First-principles data

Crystal  System  Method  Remark  Result
bare β-Ga2O3(010)  reaction Ga* + TiCl4(g) → [1 Ti in Ga's place, with 1 Cl adsorbed]* + GaCl3(g) at a top Ga atom (originally bonded to 3 O), 1.37 nm² cell  HSE06-D3(BJ)//r2SCAN+rVV10  not checked against measurements; the surface is metastable, as it has a lower form  reaction energy for the conversion step -2.27 eV
gas-phase reaction SnH2(NMe2)2 → SnH(NMe2)2 + H  -  a collision-limit estimate on ωB97M-V//PBE0-D3(BJ)  not checked against measurements  log10(k∞,max/s⁻¹) at 200 °C -15.6; log10(k∞,max/s⁻¹) at 300 °C -9.8; log10(k∞,max/s⁻¹) at 400 °C -5.8
a free-standing (100) film of 6 cation layers cut from antipolar orthorhombic (Pbca) ZrO2  indexed on a 10.1 × 5.3 × 5.1 Å cell, at +3% biaxial strain, bare  r2SCAN+rVV10  not checked against measurements; it may have no barrier to the lower form; only metastable  layer-resolved ECoN averaged over both slab faces, cation layer 1 from the surface 5.1; layer-resolved ECoN averaged over both slab faces, cation layer 2 from the surface 6.7; layer-resolved ECoN averaged over both slab faces, cation layer 3 from the surface 6.8
[MoO(OH)₃(H₂O)](aq) + HF ⇌ [MoOF(OH)₂(H₂O)₂](aq)  -  r2SCAN-D4/SMD//B3LYP-D4 with no outer waters  not checked against measurements, and ωB97M-V/SMD's mean absolute error on binding constants is 8.1 log units  log K at 25 °C 6.5